Computed values

According to RPA+rSE@PBEsol//r2SCAN+rVV10, EtSH adsorbed on amorphous SiO2 with 4.1 Si-CH3 per nm² (coverage 0.69 per nm², intact) (remark: not checked against measurements; one small patch, and a learned potential made the glass) has a binding energy to the surface (negative if bound) of -0.49 eV.

At the r2SCAN on HSE06 geometries level, Mg on Zn's site next to interstitial F in InGaZnO4 (P2/m) (Ga and Zn ordered in rows, charge 0, spin 1/2, about C1 symmetry, nucleus: Ga with 5 O at 1.88 to 2.12 Å, 3.55 Å from the atom with the most spin) (remark: a lower, rearranged state exists; the isotropic part lacks core polarization; in a test radical the isotropic part was over 25% off the all-electron value) shows an isotropic hf interaction constant a of ⁶⁹Ga of -40.6 MHz and a b(⁶⁹Ga) (axial hf term, A∥ = a + 2b) of 2.75 MHz.